Simulation summary

the reaction CHCHCCHCH* → CHCHCCHC* + H* on Rh(100) by optB88-vdW//rev-vdW-DF2 (remark: not checked against measurements) -> reaction energy at infinite separation of the adsorbed species 0.46 eV
SiO$_{2}$ on (1$\bar{1}$00) 4H-SiC, Si atom (bonded to 3 O at 1.62 to 1.67 Å and 1 Si at 2.48 Å; 1.4 Å from the defect's centre; 4.4 Å into the amorphous SiO2 from the interface) at an O vacancy (charge 0; 5.4 Å into the amorphous SiO2 from the interface) in a stack by PBEsol ΔSCF on HSE06 geometries (remark: atoms' shifts narrowly missed their lab check; one small model of the interface; the frozen core made Si's shifts 12% too large in test molecules; includes this model's interface dipole) -> Si 2p BE shift (reference: mean peak position inside defect-free 4H-SiC) 1.84 eV, initial-state part of ΔE$_{B}$(Si 2p) w.r.t. the mean E$_{B}$ of interior sites in 4H-SiC with the defect absent 0.85 eV, final-state shift ΔE$_{final}$(Si 2p) vs. the mean line inside defect-free 4H-SiC 0.99 eV
α-cristobalite SiO$_{2}$(101) with 4.9 NH$_{2}$ per 100 Å², etch step (*O)3SiF + H2O(g) → (*O)2SiF(OH) + *OH (H2O breaking the Si-O back bond), simulation cell of 1.63 nm² by r2SCAN+rVV10 (remark: the surface is metastable, as it has a lower form) -> new Si-O bond length in the product 1.63 Å, new O-H bond length in the product 0.97 Å
reaction HCl* → Cl* + H* on Al/Cu-terminated η2-CuAl(001) (axes b < c < a) by rev-vdW-DF2 (remark: not checked against measurements) -> reaction energy at infinite separation of the adsorbed species -1.66 eV
the reaction Ni(PF3)2* → Ni(PF3)* + PF3* on Al-terminated Ni2Al3(10-11) by rev-vdW-DF2 (remark: this method puts whole depositions too far uphill; an adsorbate has partly split) -> reaction energy at infinite separation of the adsorbed species -0.39 eV
monolayer AlGaTe$_{3}$ in the α-In$_{2}$Se$_{3}$ structure with atomic sequence Te–Al–Te–Ga–Te from bottom to top, polar form: fourfold metal down, structure: reversed, fourfold metal up, lattice of the polar form by PBEsol (remark: not checked against measurements; the polar form is unstable) -> electrostatic potential step ΔV (upper minus lower vacuum) 1.148 V
HfO$_{2}$ (amorphous) on WS$_{2}$ (monolayer), Hf atom (bonded to 6 O at 2.06 to 2.36 Å; 2.1 Å from the defect's centre; 5.4 Å into the amorphous HfO2 from the interface) at an O vacancy (charge 0; 6.2 Å into the amorphous HfO2 from the interface) in a stack by r2SCAN ΔSCF on HSE06+D3(BJ) geometries (remark: atoms' shifts narrowly missed their lab check; one small model of the interface; the frozen core made Hf's shifts 21% too large in test molecules) -> Hf 4f core-level shift with respect to the mean binding energy in the interior of a-HfO$_{2}$ without the defect -0.50 eV
GaSb in F-43m, recoiling Sb atom, bonded to 4 Ga, 144-atom cell at 0 K, kicked about 3° off [-1-1-1], 3° from pointing at a bonded neighbour, on a line that passes 0.1 Å from the Ga atom 2.6 Å ahead, one trajectory after a recoil of 8.29 eV by PBEsol on r2SCAN geometries (remark: not checked against measurements) -> stored energy E$_{stored}$ of the displacement damage after structural relaxation 3.18 eV
hydroxylated m-HfO$_{2}$(001) with 7.6 bridging OH per nm², reaction O-H* + O-SiH2(NEt2)* → (O)2SiH2* + HNEt2 (later ligand exchange; following O-H* + SiH2(NEt2)2 → O-SiH2(NEt2)* + HNEt2; the grafted Si is bonded to one O of the surface), in-plane supercell area of 1.06 nm² by r2SCAN+rVV10 -> highest occupied level of the slab relative to the vacuum level before the reaction -5.69 eV, E$_{LUMO}$ of the slab vs. vacuum (before the step) -1.93 eV, slab HOMO energy vs. vacuum after reaction (any gas-phase product removed) -6.86 eV, vacuum-referenced LUMO level of the slab after the step and desorption of any gaseous product -2.42 eV
pentatitanium trisilicide in P6$_{3}$/mcm, one B atom captured by the Si monovacancy, B at a site neighboring 9 Ti by r2SCAN -> d$_{min}$(B-Ti) 2.39 Å, B–vacancy distance (vacancy on the nearest ideal Si site) 0.10 Å
adsorbate-free Cu (111) facet, N atom (bonded to 2 C and Ti; N-C 1.45 Å, N-Ti 1.94 Å) of intact adsorbed Ti(NMe2)4, at a coverage of 0.67/nm² by PBEsol ΔSCF on r2SCAN+rVV10 geometries (remark: its lab check passed, but had no case like this; the hole is probably overscreened in this small cell; a charge-transfer final state, so the main line may lie higher) -> N 1s core-level binding energy (CLBE, Fermi-level reference, aligned to one measured peak) 398.28 eV
4H-silicon carbide, rhodium substituting for silicon, 4H polytype, charge -2, spin 3/2, on the hexagonal site of Si, about C3v symmetry, nucleus: Rh with 4 C at 2.07 to 2.09 Å, part of the defect and with the most spin by HSE06 (remark: transition-metal guests' couplings missed their lab check; the orbital term is left out, and may be large) -> ¹⁰³Rh isotropic hyperfine parameter a 21.1 MHz, anisotropic ¹⁰³Rh hyperfine constant b (A∥ = a + 2b) 0.50 MHz
adsorbate-free W (110) facet, O atom (bonded to C, and to 2 W of the surface) of intact adsorbed butanal, at a coverage of 0.88/nm² by PBEsol ΔSCF on r2SCAN+rVV10 geometries (remark: not checked against measurements) -> core-level O 1s binding-energy shift (relative to O bonded to C in gaseous butanal, after adding the adsorbate-free surface's work function) -1.70 eV
elementary step AlCl₃* → AlCl₂* + Cl* on IrAl(110) (Al/Ir termination, Ir precoverage 15.6 nm⁻²), 1.02 nm² cell by harmonic transition-state theory on optB88-vdW//rev-vdW-DF2 (remark: the same calculation in rev-vdW-DF2 missed its lab check on clean surfaces' barriers; may be too fast, as any rise to the separated fragments isn't counted) -> log10 of the reaction probability per incident gas molecule at 300 °C 0.0
the gas-phase silylation NbBr5 + SiH2Cl2 → Nb(SiHCl2)Br4 + HBr by ωB97M-V//ωB97X-D3(BJ) (remark: not checked against measurements) -> ΔH‡ (298 K, singlet path, vs. separated reactants) 119.2 kJ/mol
aluminum nitride in P6$_{3}$mc, C_i at the core of the mixed threading dislocation with b = 1/3⟨11-23⟩, b = (1/3)⟨11-23⟩, u = [0001], gliding on (1$\bar{1}$00), lowest-energy core of those found, linear defect density 1/(10.0 Å) by r2SCAN -> d$_{NN}$(C), bulk, q = 0 1.31 Å, q_Löwdin(C), bulk, defect charge 0 -0.50 e, Hirshfeld magnetic moment of C in the bulk in charge state 0 0.67 μ_B, V$_{rel}$ in bulk (charge state 0) 13.1 Å3